Calculations on the lithium silver indium telluride LiAgIn2Te4 (I-4) with LDA yield a shear modulus (Hill average) of 13.32 GPa, a Young's modulus (Hill average) of 35.75 GPa, a highest zone-centre vibration of the computed cell of 345.9 cm⁻¹, an energy of mixing from AgInTe2 and LiInTe2 in the I-42d structure of 0.705 meV/atom, a Poisson's ratio (Hill average) of 0.342 and a longitudinal speed of sound in a polycrystal of 3.126 km/s.